DFT results

| formula | space group | system | method | remark | result |
|---|---|---|---|---|---|
| trigonal Te | - | Ge on a lattice site (Ge_Te), with the pure elements as reservoirs | HSE06 | an unsure finite-size correction; not checked against measurements | formation energy with Fermi level in mid gap 0.61 eV |
| cubic AlGa3P4 | P-43m, cubic | Rh at the Ga position (Rh_Ga), an ordered alloy, with the pure elements as reservoirs | HSE06 | a hybrid suits this metal reservoir poorly; not checked against measurements | formation energy with Fermi level in mid gap 1.57 eV; most stable charge with Fermi level in mid gap -1 e; formation energy with Fermi level at valence band top (charge +2) 1.01 eV; formation energy with Fermi level at valence band top (charge -1) 2.72 eV; formation energy with Fermi level at valence band top (charge -2) 4.74 eV |
| cubic AlP | - | Mn at the Al position (Mn_Al), with the pure elements as reservoirs | r²SCAN with HSE06 band edges | not checked against measurements | formation energy with Fermi level in mid gap 1.32 eV; most stable charge with Fermi level in mid gap -1 e |
| MgZnSe2 | P-4m2 | In on Mg's site, an ordered alloy, with the pure elements as reservoirs | rev-vdW-DF2 with HSE06 band edges | not checked against measurements | formation energy with Fermi level in mid gap 1.50 eV; most stable charge with Fermi level in mid gap 1 e |
| triclinic Ge4Se3S | P-1, triclinic | Cr at the Ge position (Cr_Ge), an ordered alloy, on the 2i site with 1 S + 2 Se neighbours at a mean 2.53 Å, with the pure elements as reservoirs | HSE06 | a hybrid suits this metal reservoir poorly; not checked against measurements | formation energy with Fermi level in mid gap -0.80 eV; most stable charge with Fermi level in mid gap 0.00 e; formation energy with Fermi level at valence band top (charge 0) -0.80 eV; formation energy with Fermi level at valence band top (charge -1) 0.54 eV |
| ZrHfO4 | Cmmm, orthorhombic | P at the O position (P_O), on the 4g site with 1 Hf + 2 Zr neighbours at a mean 2.10 Å, with the pure elements as reservoirs | rev-vdW-DF2 with HSE06 band edges | an unsure finite-size correction; not checked against measurements | formation energy with Fermi level in mid gap 5.97 eV; most stable charge with Fermi level in mid gap 5 e |
| cubic Al3InAs4 | P-43m, cubic | Co at the In position (Co_In), an ordered alloy, with the pure elements as reservoirs | HSE06 | a hybrid suits this metal reservoir poorly; not checked against measurements | formation energy with Fermi level in mid gap 0.42 eV; most stable charge with Fermi level in mid gap -1 e; formation energy with Fermi level at valence band top (charge -1) 1.49 eV |
| monoclinic Al7GaN8 | Cm, monoclinic | Sr at the Al position (Sr_Al), an ordered alloy, on the 2a site with 4 N neighbours at a mean 1.90 Å, with the pure elements as reservoirs | HSE06 | a lower state may be missing; not checked against measurements | formation energy with Fermi level in mid gap 4.89 eV; most stable charge with Fermi level in mid gap -1 e; formation energy with Fermi level at valence band top (charge +2) 5.42 eV; formation energy with Fermi level at valence band top (charge +1) 5.48 eV; formation energy with Fermi level at valence band top (charge 0) 6.18 eV; formation energy with Fermi level at valence band top (charge -1) 7.51 eV |